{"formula": "FePd₅Ga₂", "sg": "Pbam, No. 55", "xc": "r²SCAN", "minimum iron–palladium bond distance d_min [angstrom]": 2.56, "minimum palladium–gallium bond distance d_min [angstrom]": 2.60}
{"formula": "Y₃MgRu", "sg": "Fmmm, No. 69", "xc": "r²SCAN", "nearest-neighbour Mg–Mg distance [angstrom]": 2.73, "minimum yttrium–ruthenium bond distance d_min [angstrom]": 2.81}
{"formula": "Ti₂Ta₂Mo₃", "sg": "C2/m, No. 12", "xc": "r²SCAN", "nearest-neighbour Mo–Mo distance [angstrom]": 2.70, "minimum titanium–molybdenum bond distance d_min [angstrom]": 2.70, "minimum tantalum–molybdenum bond distance d_min [angstrom]": 2.75}
{"formula": "ScPd₃Ga₂", "sg": "P3̄m1, No. 164", "xc": "r²SCAN", "minimum palladium–gallium bond distance d_min [angstrom]": 2.49, "minimum scandium–palladium bond distance d_min [angstrom]": 2.73}
{"formula": "ZnCoGeO₄", "sg": "P4₁22, No. 91", "xc": "r²SCAN+U", "minimum germanium–oxygen bond distance d_min [angstrom]": 1.87, "minimum zinc–oxygen bond distance d_min [angstrom]": 1.97, "minimum cobalt–oxygen bond distance d_min [angstrom]": 2.06}
{"formula": "Y8CN3S4", "sg": "R-3m", "xc": "r²SCAN", "minimum yttrium–carbon bond distance d_min [angstrom]": 2.48, "minimum yttrium–nitrogen bond distance d_min [angstrom]": 2.48, "minimum yttrium–sulfur bond distance d_min [angstrom]": 2.77}
{"formula": "CsFe(SeO3)(SeO4)", "sg": "R32", "xc": "r²SCAN+U", "minimum selenium–oxygen bond distance d_min [angstrom]": 1.62, "minimum iron–oxygen bond distance d_min [angstrom]": 1.96, "minimum cesium–oxygen bond distance d_min [angstrom]": 3.20}
{"formula": "Pd₂InTe₃", "sg": "P3̄m1, No. 164", "xc": "r²SCAN+rVV10", "minimum palladium–tellurium bond distance d_min [angstrom]": 2.65, "minimum palladium–indium bond distance d_min [angstrom]": 2.83}